DFT results

According to SevenNet-l3i5 (machine-learned potential), CuEuSBr (space group #129) (remark: without LO-TO splitting) has a highest phonon wavenumber at q = 0 (without LO–TO splitting) of 186 cm⁻¹.